Calculated properties

compound, symmetry, method, result
monoclinic NpCu2Br6, P21/c, r2SCAN+U+rVV10, magnitude of the Np spin magnetic moment with spin-orbit coupling 2.85 μB
tetragonal CoTlLiF6, P42nm, r2SCAN+U, magnitude of the Co spin magnetic moment with spin-orbit coupling 2.64 μB
orthorhombic GdTeAt, Pmmn, r2SCAN+rVV10, magnitude of the Gd spin magnetic moment with spin-orbit coupling 7.00 μB
cubic Gd3SiI3, I4132, r2SCAN+rVV10, magnitude of the Gd spin magnetic moment with spin-orbit coupling 7.10 μB; total spin moment M_spin with spin–orbit coupling (SOC) 0.27 μB per formula unit
rhombohedral Np3MnK4Te8, R-3m, r2SCAN+rVV10, magnitude of the Mn spin magnetic moment with spin-orbit coupling 4.55 μB; magnitude of the Np spin magnetic moment with spin-orbit coupling 3.54 μB; total spin moment M_spin with spin–orbit coupling (SOC) 15.65 μB per formula unit
Co2RuIr2, P-3m1, DFT-r2SCAN, magnitude of the Co spin magnetic moment with spin-orbit coupling 2.04 μB
tetragonal Sn2Rh2Ce, P4/nmm, DFT-r2SCAN, magnitude of the Ce spin magnetic moment with spin-orbit coupling 0.99 μB
trigonal TlGeVBr6, P312, r2SCAN+U+rVV10, magnitude of the V spin magnetic moment with spin-orbit coupling 1.91 μB; total spin moment M_spin with spin–orbit coupling (SOC) 2.00 μB per formula unit
tetragonal CoFeTaSc, P4mm, DFT-r2SCAN, magnitude of the Sc spin magnetic moment with spin-orbit coupling 0.24 μB; magnitude of the Fe spin magnetic moment with spin-orbit coupling 1.41 μB; magnitude of the Co spin magnetic moment with spin-orbit coupling 1.37 μB
orthorhombic NpRaO3, Imma, DFT-r2SCAN, magnitude of the Np spin magnetic moment with spin-orbit coupling 2.44 μB
cubic GaIrMnCr, F-43m, DFT-r2SCAN, magnitude of the Cr spin magnetic moment with spin-orbit coupling 2.86 μB; magnitude of the Mn spin magnetic moment with spin-orbit coupling 3.69 μB; magnitude of the Ir spin magnetic moment with spin-orbit coupling 0.25 μB; total spin moment M_spin with spin–orbit coupling (SOC) 1.02 μB per formula unit
VAgSb, P4/nmm, DFT-r2SCAN, magnitude of the V spin magnetic moment with spin-orbit coupling 1.44 μB
monoclinic Li5CmO5, C2/m, DFT-r2SCAN, abs(m_s) on Cm (SOC) 4.69 μB; magnitude of the O spin magnetic moment with spin-orbit coupling 0.09 μB; total spin moment M_spin with spin–orbit coupling (SOC) 4.87 μB per formula unit
Pt2FeGa, P4/mmm, DFT-r2SCAN, magnitude of the Fe spin magnetic moment with spin-orbit coupling 3.18 μB
Tl3LaNp2S6, C2/m, r2SCAN+rVV10, magnitude of the Np spin magnetic moment with spin-orbit coupling 3.44 μB
cubic Fe5Hf, F-43m, DFT-r2SCAN, magnitude of the Hf spin magnetic moment with spin-orbit coupling 0.52 μB; total spin moment M_spin with spin–orbit coupling (SOC) 11.99 μB per formula unit
Ac2UPuN4, P2/m, DFT-r2SCAN, magnitude of the U spin magnetic moment with spin-orbit coupling 0.11 μB; magnitude of the Pu spin magnetic moment with spin-orbit coupling 4.00 μB
orthorhombic PuNiTlS3, Cmcm, DFT-r2SCAN, magnitude of the Ni spin magnetic moment with spin-orbit coupling 1.02 μB; magnitude of the Pu spin magnetic moment with spin-orbit coupling 4.05 μB; magnitude of the S spin magnetic moment with spin-orbit coupling 0.13 μB; total spin moment M_spin with spin–orbit coupling (SOC) 2.85 μB per formula unit
trigonal PuHgRbCl6, P-31c, r2SCAN+U, magnitude of the Pu spin magnetic moment with spin-orbit coupling 4.56 μB; total spin moment M_spin with spin–orbit coupling (SOC) 4.86 μB per formula unit
trigonal Cm2SiI2, P-3m1, r2SCAN+rVV10, abs(m_s) on Cm (SOC) 6.62 μB; magnitude of the Si spin magnetic moment with spin-orbit coupling 0.17 μB; total spin moment M_spin with spin–orbit coupling (SOC) 13.68 μB per formula unit
Cs2CeU2Se6, C2/m, r2SCAN+rVV10, magnitude of the Ce spin magnetic moment with spin-orbit coupling 1.02 μB; magnitude of the U spin magnetic moment with spin-orbit coupling 2.21 μB; total spin moment M_spin with spin–orbit coupling (SOC) 5.76 μB per formula unit
Cs2PbPdF6, Fm-3m, DFT-r2SCAN, magnitude of the Pd spin magnetic moment with spin-orbit coupling 1.37 μB
orthorhombic NpScO3, Pnma, r2SCAN+U, magnitude of the Np spin magnetic moment with spin-orbit coupling 3.25 μB
orthorhombic AlMnSr2Te5, Cmc21, r2SCAN+rVV10, magnitude of the Mn spin magnetic moment with spin-orbit coupling 4.19 μB; total spin moment M_spin with spin–orbit coupling (SOC) 4.06 μB per formula unit